{"compound": "cassiterite (SnO2)", "system": "Zn-on-Sn substitution complexed with an O vacancy (ZnSn–VO), charge +1, spin 1/2, about Cs symmetry, nucleus: Sn with 6 O at 1.99 to 2.17 Å, 2.17 Å from the atom with the most spin", "method": "PBEsol on HSE06 geometries", "remark": "the isotropic part lacks core polarization", "isotropic component of the tin-119 hyperfine tensor [MHz]": 166, "axial component b of the tin-119 hyperfine tensor (A∥ = A_iso + 2b) [MHz]": 4.51}
{"compound": "diamond cubic Si", "space_group": "Fd-3m", "system": "Sn substitutional complexed with a Te substitutional (SnSi–TeSi), charge +1, spin 1/2, about C3v symmetry, nucleus: Sn with 3 Si at 2.51 to 2.52 Å and 1 Te at 2.83 Å, part of the defect, 4.35 Å from the atom with the most spin", "method": "r²SCAN on HSE06 geometries", "remark": "probably depends on the cell's size; the isotropic part lacks core polarization", "isotropic component of the tin-119 hyperfine tensor [MHz]": 13.6, "axial component b of the tin-119 hyperfine tensor (A∥ = A_iso + 2b) [MHz]": -29.9}